DFT results

PBE0-D3(BJ)/SMD//B3LYP-D4 predicts that the aqueous cleavage of the Si-O bond of Si(OSiH3)(OH)2-OH (a cluster model of SiO2) by HO2⁻ (keeping its O-O bond) (3 further explicit waters, etchant at 1 mol/L, associative path) (remark: this method missed its lab check) has a ΔG(separated reactants → reactant complex) at 25 °C of -21.0 kJ/mol, an activation free energy from the separated reactants to the first transition state (Si–O bond formation) at 25 °C of 22.3 kJ/mol, a Gibbs free energy of the intermediate (adduct) relative to the separated reactants at 25 °C of 8.7 kJ/mol, a ΔG‡ of the second TS (Si–O scission with H transfer, 25 °C) measured from the separated reactants of 55.2 kJ/mol and a G_rel of the product complex (25 °C, reference: infinitely separated reactants) of 1.8 kJ/mol.
ωB97M-V/C-PCM//B3LYP-D4 gives the aqueous SiF3-OSi(OH)3 + H3PO4 reaction (Si–O cleavage, SiO2 cluster model) (1 further explicit water, etchant at 1 mol/L, associative path) (remark: this method missed its lab check) a ΔG(separated reactants → reactant complex) at 25 °C of 14.2 kJ/mol, a relative Gibbs energy of intermediate 1 (adduct, 25 °C, separated reactants = 0) of 2.7 kJ/mol, a Gibbs free energy change ΔG on going from the separated reactants to the second TS (Si–O bond formation) at 25 °C of 27.7 kJ/mol, a Gibbs free energy of the second intermediate (adduct) relative to the separated reactants at 25 °C of 21.1 kJ/mol, a Gibbs free energy of the third intermediate (adduct) relative to the separated reactants at 25 °C of 38.6 kJ/mol and a Gibbs free energy change at 25 °C on going from the separated reactants to transition state 4 (breaking of the Si-O bond) of 47.3 kJ/mol.
ωB97M-V/C-PCM//B3LYP-D4 gives the aqueous cleavage of the Ge-O bond of Ge(GeH3)3-OGeH3 (a cluster model of germanium's native oxide) by acid hydrolysis with H3O⁺ (3 further explicit waters, etchant at 1 mol/L, associative path) (remark: this method missed its lab check) a ΔG(separated reactants → reactant complex) at 25 °C of 42.1 kJ/mol, a Gibbs free energy of the intermediate (adduct) relative to the separated reactants at 25 °C of 27.6 kJ/mol, a ΔG‡ of the second TS (Ge–O scission with H transfer, 25 °C) measured from the separated reactants of 34.9 kJ/mol and a G_rel of the product complex (25 °C, reference: infinitely separated reactants) of 35.3 kJ/mol.
PBE0-D3(BJ)/SMD//B3LYP-D4 predicts that Si–N bond cleavage by H3PO4 together with H3O⁺ in the silicon nitride cluster model Si(NHSiH3)2(NH2)-NHSiH3 in aqueous solution (3 further explicit waters, etchant at 1 mol/L, its parts already together, associative path) (remark: this method missed its lab check) has a ΔG(separated reactants → reactant complex) at 25 °C of -37.3 kJ/mol, an activation free energy from the separated reactants to the first transition state (Si–O bond formation) at 25 °C of 7.1 kJ/mol, a relative Gibbs energy of intermediate 1 (adduct, 25 °C, separated reactants = 0) of -25.2 kJ/mol, a G(TS2) − G(separated reactants) for H transfer at 25 °C of -23.7 kJ/mol, a Gibbs free energy of the second intermediate (adduct) relative to the separated reactants at 25 °C of -48.3 kJ/mol and a Gibbs energy ΔG of the Si–N bond-breaking transition state TS3 at 25 °C referenced to infinitely separated reactants of -29.0 kJ/mol.
ωB97M-V/SMD//B3LYP-D4 predicts that the aqueous oxidation of the Ge-Si bond of GeH2(OH)-SiH3 (a cluster model of SiGe) by H2O2 with HF (3 further explicit waters, etchant at 1 mol/L, its parts already together, multistep oxidation) (remark: this method missed its lab check) has a ΔG(separated reactants → reactant complex) at 25 °C of 17.1 kJ/mol, a G_rel (intermediate, scissile bond intact, 25 °C, zero at separated reactants) of 21.3 kJ/mol, a Gibbs energy of the second transition state relative to the separated reactants (Ge-O forms, Si-O forms, Ge-Si breaks, O-O breaks and 2 H transfers, 25 °C) of 78.7 kJ/mol and a G_rel of the product complex (25 °C, reference: infinitely separated reactants) of -436.9 kJ/mol.
LC-ωPBE-D3(BJ)/SMD//B3LYP-D4 gives the aqueous-phase water attack that cleaves the Si-O bond of a low-k carbon-doped oxide model (the Si(CH3)(OH)2-OSiH3 cluster) (2 further explicit waters, in pure water, associative path) (remark: this method missed its lab check) a ΔG(separated reactants → reactant complex) at 25 °C of 18.2 kJ/mol, a G(TS1) − ΣG(isolated reactants) at 25 °C (Si–O bond formation and 2 H transfers) of 109.8 kJ/mol, a relative Gibbs energy of intermediate 1 (adduct, 25 °C, separated reactants = 0) of 110.1 kJ/mol, a Gibbs free energy of the second intermediate (adduct) relative to the separated reactants at 25 °C of 60.8 kJ/mol, a ΔG(separated reactants → TS3, 25 °C) for Si–O cleavage coupled with 3 H transfers of 115.9 kJ/mol and a G_rel of the product complex (25 °C, reference: infinitely separated reactants) of 31.4 kJ/mol.
ωB97M-V/SMD//B3LYP-D4 gives Si–N bond cleavage in SiF3-NHSiH3 (silicon nitride cluster model) via acid hydrolysis with aqueous H3O⁺ (2 further explicit waters, etchant at 1 mol/L, associative path) (remark: this method missed its lab check) a ΔG(separated reactants → reactant complex) at 25 °C of 34.2 kJ/mol, an activation free energy from the separated reactants to the first transition state (Si–O bond formation) at 25 °C of 53.5 kJ/mol, a relative Gibbs energy of intermediate 1 (adduct, 25 °C, separated reactants = 0) of 49.0 kJ/mol, a G(TS2) − G(separated reactants) for H transfer at 25 °C of 49.4 kJ/mol, a Gibbs free energy of the second intermediate (adduct) relative to the separated reactants at 25 °C of 7.1 kJ/mol and a ΔG(isolated reactants → TS3) at 25 °C with the Si-O bond forming in TS3 of 22.7 kJ/mol.
ωB97M-V/SMD//B3LYP-D4 predicts that the aqueous scission of the gallium–nitrogen bond in GaF2(H2O)-NHGa(OH)2(H2O) (a molecular model for GaN) by HF in the presence of H3O⁺ (3 further explicit waters, etchant at 1 mol/L, its parts already together, a path on which the metal first binds the new group) (remark: this method missed its lab check; includes the metal's uptake of water; the metal may hold too few waters; forms with a further bridge, which can be much lower, were left out) has a ΔG(separated reactants → reactant complex) at 25 °C of -45.1 kJ/mol, a Gibbs energy of activation for TS1 measured from the separated reactants (Ga-F formation and H transfer, 25 °C) of -41.2 kJ/mol, an intermediate free energy referenced to the free reactants (bond not yet broken, entering group other than water bonded to the metal, 25 °C) of -58.7 kJ/mol, a ΔG‡ of the second TS (Ga–N scission with H transfer, 25 °C) measured from the separated reactants of 2.0 kJ/mol and a G_rel of the product complex (25 °C, reference: infinitely separated reactants) of -91.1 kJ/mol.
LC-ωPBE-D3(BJ)/SMD//B3LYP-D4 predicts that the reaction in water of the OH⁻ anion with the silicon nitride model compound SiF3-NHSiH3 to break the Si–N bond (4 further explicit waters, etchant at 1 mol/L, associative path) (remark: this method missed its lab check) has a ΔG(separated reactants → reactant complex) at 25 °C of 12.8 kJ/mol, a relative Gibbs energy of intermediate 1 (adduct, 25 °C, separated reactants = 0) of -72.3 kJ/mol, a G(TS2) − G(separated reactants) for H transfer at 25 °C of -17.8 kJ/mol, a Gibbs free energy of the second intermediate (adduct) relative to the separated reactants at 25 °C of -23.9 kJ/mol, a Gibbs free energy of the third intermediate (adduct) relative to the separated reactants at 25 °C of -36.5 kJ/mol and a G_rel of the product complex (25 °C, reference: infinitely separated reactants) of -94.3 kJ/mol.
ωB97M-V/C-PCM//B3LYP-D4 gives the aqueous peroxyacetic-acid/HF oxidation of the Ge-Si bond in GeH2(OH)-SiH3 (a SiGe cluster model) (3 further explicit waters, etchant at 1 mol/L, its parts already together, multistep oxidation) (remark: this method missed its lab check) a ΔG(separated reactants → reactant complex) at 25 °C of 20.7 kJ/mol, an activation free energy from the separated reactants to the first transition state (Si–O bond formation) at 25 °C of 97.5 kJ/mol, a G_rel (intermediate, scissile bond intact, 25 °C, zero at separated reactants) of 61.8 kJ/mol, a Gibbs energy of the second transition state relative to the separated reactants (Ge-O forms, Ge-Si breaks, O-O breaks and 3 H transfers, 25 °C) of 89.8 kJ/mol and a G_rel of the product complex (25 °C, reference: infinitely separated reactants) of -435.5 kJ/mol.
ωB97M-V/C-PCM//B3LYP-D4 gives the reaction in water of the H2F3⁻ anion with the silicon nitride model compound Si(NHSiH3)(NH2)2-NHSiH3 to break the Si–N bond (3 further explicit waters, etchant at 1 mol/L, associative path) (remark: this method missed its lab check) a ΔG(separated reactants → reactant complex) at 25 °C of 15.6 kJ/mol, an activation free energy from the separated reactants to the first transition state (Si–F bond formation) at 25 °C of 38.6 kJ/mol, a relative Gibbs energy of intermediate 1 (adduct, 25 °C, separated reactants = 0) of -27.0 kJ/mol, a G(TS2, 2 H transfers) − G(separated reactants) at 25 °C of -7.6 kJ/mol, a Gibbs free energy of the second intermediate (adduct) relative to the separated reactants at 25 °C of -37.3 kJ/mol and a ΔG(isolated reactants → TS3) at 25 °C with the Si-F bond forming in TS3 of 15.9 kJ/mol.
ωB97M-V/SMD//B3LYP-D4 gives the aqueous reaction Si(OH)3-NH2 + F⁻ (Si–N cleavage, SiN_x cluster model) (6 further explicit waters, etchant at 1 mol/L, associative path) (remark: this method missed its lab check) a ΔG(separated reactants → reactant complex) at 25 °C of 13.8 kJ/mol, an activation free energy from the separated reactants to the first transition state (Si–F bond formation) at 25 °C of 37.0 kJ/mol, a Gibbs free energy of the intermediate (adduct) relative to the separated reactants at 25 °C of 2.8 kJ/mol, a G_rel(TS2) at 25 °C (Si–N bond rupture, isolated reactants = 0) of 5.8 kJ/mol and a G_rel of the product complex (25 °C, reference: infinitely separated reactants) of -30.2 kJ/mol.
ωB97M-V/SMD//B3LYP-D4 gives Si–N bond rupture upon HF attack on the silicon nitride model compound Si(NH2)3-NH2 in aqueous media (2 further explicit waters, etchant at 1 mol/L, associative path) (remark: this method missed its lab check) a ΔG(separated reactants → reactant complex) at 25 °C of -1.8 kJ/mol, an activation free energy from the separated reactants to the first transition state (Si–F bond formation) at 25 °C of 3.9 kJ/mol, a relative Gibbs energy of intermediate 1 (adduct, 25 °C, separated reactants = 0) of -45.9 kJ/mol, a Gibbs free energy of the second intermediate (adduct) relative to the separated reactants at 25 °C of -45.6 kJ/mol, a G_rel(TS2) at 25 °C (Si–N bond rupture, isolated reactants = 0) of -31.6 kJ/mol and a G_rel of the product complex (25 °C, reference: infinitely separated reactants) of -95.0 kJ/mol.
ωB97M-V/SMD//B3LYP-D4 gives the attack of F⁻(aq) that cleaves the Ti–O linkage in Ti(OSiH3)2(OH)–OSiH3 (a molecular model of titanium silicate) (3 further explicit waters, etchant at 1 mol/L, a path on which the metal first binds the new group) (remark: this method missed its lab check; includes the metal's uptake of water; the metal may hold too few waters; forms with a further bridge, which can be much lower, were left out) a ΔG(separated reactants → reactant complex) at 25 °C of 19.9 kJ/mol, an activation free energy from the separated reactants to the first transition state (Ti–F bond formation) at 25 °C of 25.3 kJ/mol, a Gibbs energy change at 25 °C from the separated reactants to the first intermediate (bond uncleaved, metal bearing a new group other than water) of -10.4 kJ/mol, a G(TS2) − G(separated reactants) for H transfer at 25 °C of 30.9 kJ/mol, a G_rel of intermediate 2 after coordination of a new non-water ligand to the metal and before bond cleavage (25 °C, reference: separated reactants) of 16.3 kJ/mol and a G_rel of the product complex (25 °C, reference: infinitely separated reactants) of 11.2 kJ/mol.
PBE0-D3(BJ)/SMD//B3LYP-D4 gives the Si-Si bond-cleavage reaction of SiF3-SiH2BH3⁻ with HF2⁻ in aqueous medium (B-doped Si cluster model) (3 further explicit waters, etchant at 1 mol/L) (remark: this method missed its lab check; continuum solvation is poor at so high a charge) a ΔG(separated reactants → reactant complex) at 25 °C of 33.0 kJ/mol and a G_rel of the product complex (25 °C, reference: infinitely separated reactants) of -102.0 kJ/mol.
PBE0-D3(BJ)/SMD//B3LYP-D4 predicts that the aqueous cleavage of the Si-N bond of SiF3-NHBH2 (a cluster model of SiBN) by HF2⁻ (3 further explicit waters, etchant at 1 mol/L, associative path) (remark: this method missed its lab check) has a ΔG(separated reactants → reactant complex) at 25 °C of 23.2 kJ/mol, a relative Gibbs energy of intermediate 1 (adduct, 25 °C, separated reactants = 0) of -15.9 kJ/mol, a Gibbs free energy of the second intermediate (adduct) relative to the separated reactants at 25 °C of 35.0 kJ/mol and a G_rel of the product complex (25 °C, reference: infinitely separated reactants) of -81.7 kJ/mol.
PBE0-D3(BJ)/SMD//B3LYP-D4 gives splitting of Si(OH)3–CH3 (a cluster mimicking low-k organosilica) at the Si–C bond by HF2⁻ under aqueous conditions (1 further explicit water, etchant at 1 mol/L, associative path) (remark: this method missed its lab check; with so few waters the separated reactants lie too high, so the etchant seems too reactive) a ΔG(separated reactants → reactant complex) at 25 °C of 6.2 kJ/mol, an activation free energy from the separated reactants to the first transition state (Si–F bond formation) at 25 °C of 62.8 kJ/mol, a Gibbs free energy of the intermediate (adduct) relative to the separated reactants at 25 °C of 45.9 kJ/mol, a ΔG‡(TS2) with respect to the separated reactants for Si–C scission with H transfer at 25 °C of 153.0 kJ/mol and a G_rel of the product complex (25 °C, reference: infinitely separated reactants) of -76.6 kJ/mol.
LC-ωPBE-D3(BJ)/SMD//B3LYP-D4 predicts that the aqueous oxidation of the Ge-Ge bond of Ge(OH)3-GeH3 (a cluster model of germanium) by H2O2 with HF (3 further explicit waters, etchant at 1 mol/L, its parts already together, multistep oxidation) (remark: this method missed its lab check) has a ΔG(separated reactants → reactant complex) at 25 °C of 15.3 kJ/mol, a ΔG‡(TS1) vs. separated reactants, Ge-O forms, Ge-Ge breaks, 2 H transfers, 25 °C of 97.2 kJ/mol, a ΔG(separated reactants → intermediate) for bond cleavage without replacement at 25 °C of 77.3 kJ/mol, a Gibbs energy of the second transition state relative to the separated reactants (Ge-O forms, O-O breaks and 3 H transfers, 25 °C) of 166.8 kJ/mol and a G_rel of the product complex (25 °C, reference: infinitely separated reactants) of -360.0 kJ/mol.
PBE0-D3(BJ)/SMD//B3LYP-D4 predicts that aqueous-phase scission of the tantalum–oxygen bond in TaO(OH)2-OTaO(OH)2 (a molecular model for Ta2O5) by the F⁻ ion (no further explicit waters, etchant at 1 mol/L, a path on which the metal first binds the new group) (remark: this method missed its lab check; includes the metal's uptake of water; the metal may hold too few waters; with so few waters the separated reactants lie too high, so the etchant seems too reactive; forms with a further bridge, which can be much lower, were left out) has a ΔG(separated reactants → reactant complex) at 25 °C of -59.2 kJ/mol, an activation free energy from the separated reactants to the first transition state (Ta–F bond formation) at 25 °C of -43.6 kJ/mol, an intermediate free energy referenced to the free reactants (bond not yet broken, entering group other than water bonded to the metal, 25 °C) of -114.7 kJ/mol, a G_rel(TS2) at 25 °C (Ta–O bond rupture, isolated reactants = 0) of -42.1 kJ/mol and a G_rel of the product complex (25 °C, reference: infinitely separated reactants) of -47.6 kJ/mol.
r²SCAN-D4/SMD//B3LYP-D4 gives the oxidation of the Ge–Ge bond in the germanium cluster model Ge(OH)2F–GeH3 by HO2⁻ in aqueous solution (3 further explicit waters, etchant at 1 mol/L, multistep oxidation) (remark: this method missed its lab check) a ΔG(separated reactants → reactant complex) at 25 °C of -4.7 kJ/mol, an activation free energy from the separated reactants to the first transition state (Ge–O bond formation) at 25 °C of 4.3 kJ/mol, a Gibbs free energy of the intermediate (adduct) relative to the separated reactants at 25 °C of -26.9 kJ/mol, a G_rel of TS2 (Ge–O formation, Ge–Ge and O–O scission, 25 °C, zero at isolated reactants) of 3.8 kJ/mol and a G_rel of the product complex (25 °C, reference: infinitely separated reactants) of -396.4 kJ/mol.
PBE0-D3(BJ)/SMD//B3LYP-D4 predicts that the aqueous oxidation of the Si-H bond of Si(OH)-H on an edge of a ten-atom cage cut from silicon and capped with H, as on a (100) face (a cluster model of silicon) by ClO⁻ (3 further explicit waters, etchant at 1 mol/L, multistep oxidation) (remark: this method missed its lab check) has a ΔG(separated reactants → reactant complex) at 25 °C of 14.4 kJ/mol, an activation free energy from the separated reactants to the first transition state (Si–O bond formation) at 25 °C of 37.9 kJ/mol, a Gibbs free energy of the intermediate (adduct) relative to the separated reactants at 25 °C of 33.8 kJ/mol, a ΔG‡_TS2 vs. infinitely separated reactants, H-O formation with Si-H and O-Cl scission, 25 °C of 50.2 kJ/mol and a G_rel of the product complex (25 °C, reference: infinitely separated reactants) of -400.1 kJ/mol.
r²SCAN-D4/SMD//B3LYP-D4 gives HF2⁻-induced splitting of WO2(OH)-OWO2OH (WO3 model cluster) at its W–O bond under aqueous conditions (4 further explicit waters, etchant at 1 mol/L, a path on which the metal first binds the new group) (remark: this method missed its lab check; includes the metal's uptake of water; the metal may hold too few waters; forms with a further bridge, which can be much lower, were left out) a ΔG(separated reactants → reactant complex) at 25 °C of -70.0 kJ/mol, a Gibbs energy of activation for TS1 measured from the separated reactants (W-F formation and H transfer, 25 °C) of -56.0 kJ/mol, a Gibbs energy change at 25 °C from the separated reactants to the first intermediate (bond uncleaved, metal bearing a new group other than water) of -92.1 kJ/mol, a Gibbs free energy change ΔG on going from the separated reactants to the second TS (W–F bond formation) at 25 °C of -72.5 kJ/mol, a G_rel of intermediate 2 after coordination of a new non-water ligand to the metal and before bond cleavage (25 °C, reference: separated reactants) of -114.0 kJ/mol and a Gibbs free energy of TS3 (H transfer) relative to the separated reactants at 25 °C of -72.1 kJ/mol.
ωB97M-V/C-PCM//B3LYP-D4 gives the aqueous cleavage of the Si-O bond of SiH(CH3)2-OSiH3 (a cluster model of a silylated oxide or low-k film) by HF with H3O⁺ (3 further explicit waters, etchant at 1 mol/L, its parts already together, direct path with no adduct) (remark: this method missed its lab check) a ΔG(separated reactants → reactant complex) at 25 °C of 34.9 kJ/mol, a G_rel of the TS (Si–F formation + Si–O scission + 2 H transfers, 25 °C, zero at isolated reactants) of 90.8 kJ/mol and a G_rel of the product complex (25 °C, reference: infinitely separated reactants) of 13.8 kJ/mol.
PBE0-D3(BJ)/SMD//B3LYP-D4 gives the aqueous cleavage of the Si-O bond of Si-OH at a corner of the cage Si4O6, whose other corners bear H (a cluster model of SiO2) by water (helped by H3PO4) (3 further explicit waters, etchant at 1 mol/L, associative path) (remark: this method missed its lab check) a ΔG(separated reactants → reactant complex) at 25 °C of 8.1 kJ/mol, an activation free energy from the separated reactants to the first transition state (Si–O bond formation) at 25 °C of 47.9 kJ/mol, a relative Gibbs energy of intermediate 1 (adduct, 25 °C, separated reactants = 0) of 34.7 kJ/mol, a Gibbs free energy of the third intermediate (adduct) relative to the separated reactants at 25 °C of 34.9 kJ/mol, a Gibbs free energy change at 25 °C on going from the separated reactants to transition state 4 (breaking of the Si-O bond) of 47.6 kJ/mol and a G_rel of the product complex (25 °C, reference: infinitely separated reactants) of 11.6 kJ/mol.